With DFT-PBEsol, we obtain for monoclinic CrRbSTe (Cm) a magnetic moment of 0.75 μB/atom.
Calculations on tetragonal MnO₆SnSr₂ (I4/m) (-2.4% isotropic strain within the (001) plane) with DFT-r2SCAN yield a magnetic moment of 0.30 μB/atom.
Calculations on Ca2ZrMnO6 (Fm-3m) with DD-PBE0 (remark: not the ground state) yield a magnetic moment of 0.30 μB/atom.
With PBEsol+SOC, we obtain for tetragonal Al₄Cr₅Si (P4/mmm) a magnetic moment of 1.10 μB/atom.
Calculations on tetragonal Fe₇Ga (I4/mmm) (-1.5% isotropic strain within the (110) plane) with PBEsol+SOC yield a magnetic moment of 2.03 μB/atom.
Calculations on rhombohedral Cl₆CrW (R-3) with DFT-PBEsol (remark: not the ground state) yield a magnetic moment of 0.17 μB/atom.
With DFT-PBEsol, we obtain for LiMn2GaO4 (I-42m) (remark: not the ground state) a magnetic moment of 1.25 μB/atom.
Calculations on MnCoZn4 (P4/mmm) with DFT-HSE06 (remark: doubtful: the run may have ended in a false, metastable or unconverged electronic or spin state) yield a magnetic moment of 0.97 μB/atom.
Calculations on rhombohedral Pt₃VY₂ (R-3m) with DFT-PBEsol yield a magnetic moment of 0.11 μB/atom.
Calculations on tetragonal F₂FeO₂Sr₂ (I4/mmm) (uniaxial [110] strain of -3.6%, laterally clamped) with DFT-PBEsol yield a magnetic moment of 0.39 μB/atom.
With PBEsol+SOC, we obtain for hexagonal Au₃DyGa₂ (P6/mmm) a magnetic moment of 0.75 μB/atom.
Calculations on hexagonal Mn₂Ni₃Y (P6/mmm) with DFT-HSE06 yield a magnetic moment of 1.61 μB/atom.
Calculations on Ag3CeBi2 (P-3m1) with mTASK yield a magnetic moment of 0.17 μB/atom.
Calculations on cubic Au₂GaMn (Fm-3m) (at the lattice parameters of MnCu₂Ga) with DFT-HSE06 yield a magnetic moment of 1.02 μB/atom.
With DFT (LDA), we obtain for rhombohedral O₆TiV₃ (R3) a magnetic moment of 0.36 μB/atom.
With MS0, we obtain for tetragonal O₆RuTaV (P4₂nm) a magnetic moment of 0.11 μB/atom.